Simulation summary

| Formula | Symmetry | System | Functional | Remark | Result |
|---|---|---|---|---|---|
| beta-Ga2O3 | C2/m | Li on Ga's site next to a vacancy of O, on the Ga site with 6 O neighbours at a mean 2.00 Å and the O site with 3 Ga neighbours at a mean 1.87 Å, net spin 1 μB at charge -1 and 0 μB at charge -2, in a metastable form at charge -1 | DFT-HSE06 | one charge is never the lowest (negative U); such energies were too low in their lab check | vertical emission energy if radiative (electron capture at charge -1) 0.21 eV; vertical photoionization energy (electron release from charge -2) 2.89 eV |
| bare Mo(110) | - | one impact of a neutral 50 eV Ar atom, incident along the normal, aimed at a point 0.1 Å from the middle of the widest gap between the top atoms, on a line that passes 1.56 Å from Mo at the top and 1.72 Å from Mo at the top, slab at 0 K | r2SCAN molecular dynamics | one trajectory, not a mean | greatest depth of the Ar (below the host's highest atom, negative above it) 0.93 Å; closest approach of the projectile to any Mo atom 1.47 Å; greatest recoil energy of any of the slab's Mo atoms 19.11 eV |
| the reaction NiCp(NO)* → Ni(NO)* + (Cp)* on Al/Ni-terminated NiAl(110) precovered with 4.3 C2H5 per nm² | - | 0.94 nm² cell | RPBE//rev-vdW-DF2 | the layer rearranges into a higher form than its reference, and a lower one may exist; a lower path may have been missed; only an estimate, as no saddle converged; the reactant is unbound in this method, so this means little | activation barrier from the adsorbed reactant 2.04 eV |
| RuAl | Pm-3m | randomly placed Nb atoms on Al sites, 2.8 per 100 lattice sites, or 6% of the Al sites | DFT-PBEsol | - | root-mean-square displacement of the atoms from their lattice sites 0.03 Å; largest principal strain against the perfect crystal at equal volume (in any cell, uncertain by up to 2 points) 0.1 % |
| corundum (aluminum oxide) | - | tantalum at the aluminum position, charge 0, spin 1, about C3 symmetry, nucleus: Al with 6 O at 1.81 to 1.99 Å, 3.25 Å from the atom with the most spin, mean of 3 alike | DFT-HSE06 | - | quadrupole coupling eQVzz/h of ²⁷Al -3.58 MHz; field-gradient asymmetry η 0.86; net spin on the atom (in its Voronoi cell) 0.006 electrons; net s spin on the atom (in its PAW sphere) 0.002 electrons; net p spin on the atom (in its PAW sphere) 0.002 electrons; net d spin on the atom (in its PAW sphere) 0.002 electrons |
| B solute at the Σ5(001) twist GB in bcc W | - | interstitial dopant, areal concentration 1.0×10¹⁸ m⁻² | DFT-r2SCAN | - | shortest B-W distance 2.23 Å; Bader charge of the B solute -1.20 e; expansion normal to the boundary, relative to the clean one 0.04 Å |
| a-In–Ga–Zn–O with cation ratio In:Ga:Zn = 2:1:1 | - | Ga atom (bonded to 5 O at 1.88 to 2.16 Å), defect-free, melt-quenched sample 8 | HSE06 on r2SCAN geometries | such values missed their lab check; a learned potential made the glass | quadrupole coupling C_Q of ⁷¹Ga 11.6 MHz |
| a-SiO₂ surface at a coverage of 4.1 OH/nm² | - | band of the Hf-Cl stretch of Cl bonded to Hf (mixed with the torsion of OH bonded to Si; 2 modes per cell) at the reacting site after the step O-H* + HfCl4 → O-HfCl3* + HCl, 1.5 nm² supercell | r2SCAN+rVV10 | one small patch, and a learned potential made the glass; the product may have lower forms; less sure, as it couples to atoms that were held | share of the named motion in the band 49 % |
| niobium trialuminide (NbAl₃) | I4/mmm, tetragonal | D0₂₂, equal biaxial tensile strain within the (001) plane, zero stress along the plane normal | DFT-r2SCAN | - | volume change (at 12% biaxial strain) 18.9 %; volume change (at 14% biaxial strain) 20.8 %; volume change (at 16% biaxial strain) 21.1 % |
| the reaction SiH3Cl* → SiH3* + Cl* on Ru/Si-terminated CsCl-type RuSi(110) precovered with 6.2 CO per nm² | - | 0.97 nm² cell | harmonic transition-state theory on RPBE//rev-vdW-DF2 | - | log10 of the reaction probability per collision from the gas (300 °C, if the layer doesn't block it) -13.7 |
| near-interface As vacancy in Al₂O₃/In₀.₅Ga₀.₅As(110) | - | 0.6 Å into the In0.5Ga0.5As from interface 1, the upper (110) face of In0.5Ga0.5As against Al2O3, at a site bonded to 1 Al + 2 Ga + 1 In | DFT-HSE06 | one site in one model; one charge is only metastable; this method missed its lab check; includes rebonding | mass-weighted displacement ΔQ between the charge states (+3/+1) 16.2 amu^½ Å |
| iron (Fe) | Im3̄m, cubic | (100) cleavage through a layer of substitutional Si on Fe sites, 3.22 Si atoms/nm² (1 per 4 primitive surface cells), charge-neutral supercell, cleaved between atomic layers 1.39 Å apart | DFT-PBEsol | - | rigid separation energy (rigidly separated, far apart) 5.931 J/m² |
| the gas-phase dissociative electron attachment e⁻ + CoCp(C2Me2)(CO) → CoCp(C2Me2)⁻ + CO | - | C2Me2: 2-butyne | B2GP-PLYP-D3(BJ)//ωB97X-D3(BJ) | not checked against measurements; spin-contaminated | thermochemical threshold energy at 0 K 1.05 eV |
| GeSe₂ in the amorphous state | - | reaction Ge-Se + HCl → Ge-Cl + H-Se of one molecule with one Ge-Se bond, at the bond with the lowest-energy activated complex found | PBE0-D3(BJ) on r2SCAN+rVV10 geometries | barely checked against measurements; a learned potential made the glass; probably about 0.2 eV too low, to judge by coupled cluster on molecules | activation barrier (from the molecule's lowest state beside the bond) 0.61 eV |
| Hf at the Σ13 (320)[001] STGB in fcc Cu | - | solute coverage of one atom per 0.69 nm² | DFT-r2SCAN | this method missed its lab check | segregation energy from a substitutional site in bulk Cu (negative if bound) (most stable site) -1.15 eV |
| interstitial Ge atom in hydrogenated amorphous carbon (a-C:H) containing 36 at.% H | - | mean of per-cell minimum-energy sites | DD-PBE0 on r2SCAN geometries | not checked against measurements; the glass is a bond-switching model; charge or spin leaves the guest in some cells | transition level above valence band (+1/0) 0.38 eV |
| vanadium carbide (VC) | Fm3̄m, cubic | under [111] uniaxial tensile stress | DFT-r2SCAN | run without spin, though a magnetic state lies lower at the highest stress; past the first instability in r2SCAN | transverse strain (along [1-10], at 25% tensile strain) -5.0 %; transverse strain (along [1-10], at 27.5% tensile strain) -5.6 %; transverse strain (along [1-10], at 30% tensile strain) -6.1 %; transverse strain (along [1-10], at 32.5% tensile strain) -6.7 %; transverse strain (along [1-10], at 35% tensile strain) -7.5 %; transverse strain (along [1-10], at 37.5% tensile strain) -8.2 % |
| tungsten disilicide (WSi₂) | I4/mmm, tetragonal | bound C–vacancy pair, with the vacancy on the Si site,, 1 Si and 4 W around the carbon atom | r2SCAN+rVV10 on rescaled r2SCAN geometries | not checked against measurements | binding energy of interstitial C to the vacancy (positive if they attract, without zero-point energy) 3.04 eV; binding energy of interstitial C to the vacancy (positive if they attract, with zero-point energy from r2SCAN) 3.09 eV |
| gallium antimonide (GaSb) | F4̄3m, cubic | O_Sb substitutional defect at a 30° Shockley partial with Ga core, Burgers vector 1/6⟨112⟩, line along ⟨110⟩, glide plane (111), core structure: glide set, with its core atoms paired along the line, one defect per 17.3 Å of line | DFT-r2SCAN | - | distance from O to its nearest atom (in the bulk, charge -1) 1.96 Å; Löwdin charge of O (in the bulk, charge -1) -0.68 e |
| β-Si₃N₄(0001) surface with 6.0 NH₂ groups and 6.0 NH groups per nm² | - | etch step (*N)2(*NH)SiF + HF(g) + H2O(g) → (*N)2SiF2···*NH2 + H2O(g) (HF adding across the Si-N back bond (to *NH), with H2O as the proton's relay; biaxially strained by -4%), 1.38 nm² supercell | r2SCAN+rVV10 | not checked against measurements; other bonds change too | reaction energy (from the separated reactants to the separated products) 0.22 eV; reaction energy (from the separated reactants to the adsorbed products, before desorption) -0.24 eV; desorption energy of the gaseous product 0.46 eV |
| aqueous equilibrium [Ce(H2O)9]⁴⁺ + Br⁻ ⇌ [CeBr(H2O)8]³⁺ + H2O | - | - | ωB97M-V/C-PCM//B3LYP-D4 with no outer waters | the same calculation in ωB97M-V/SMD missed its lab check | log10 of the binding constant at 25 °C 13.7 |
| a shorted capacitor of tetragonal (P4mm) PbZr0.5Ti0.5O3 (001) between Pt(001) electrodes | - | 16 cation planes thick, ending in (Zr,Ti)O2 below and PbO above, ordered alloy, fcc Pt strained to fit the film, abrupt single-domain model, polarized toward the top interface | r2SCAN+rVV10 | not checked against measurements | out-of-plane zero-field polarization of the structure in the film's middle 83.3 μC/cm²; electric displacement field in the film's middle 82.9 μC/cm²; out-of-plane strain in the film's middle (relative to the bulk at the same in-plane lattice) 0.0 %; mean out-of-plane polar cation-anion offset in the bulk 0.42 Å |
| titanium disilicide (TiSi₂) | Cmcm, orthorhombic | C49, axes ordered a < c < b, [010] uniaxial tension, transverse and shear stresses relaxed | DFT-r2SCAN | - | transverse strain (perpendicular to the load and to [100], at 15% tensile strain) -1.7 %; transverse strain (perpendicular to the load and to [100], at 17.5% tensile strain) -2.0 %; transverse strain (perpendicular to the load and to [100], at 20% tensile strain) -2.5 %; transverse strain (perpendicular to the load and to [100], at 22.5% tensile strain) -2.9 %; transverse strain (perpendicular to the load and to [100], at 23.8% tensile strain) -3.2 %; transverse strain (perpendicular to the load and to [100], at 25% tensile strain) -3.6 % |
| subsurface interstitial O under the ferromagnetic Co(0001) surface | - | most favorable subsurface site in the 2.15–4.3 Å depth range for the most weakly adsorbed atom at a coverage of 4.2 O atoms per nm² (2 per supercell), the rest left on the surface | rev-vdW-DF2 | this method missed its lab check on pure metals | energy relative to O on the surface 2.47 eV |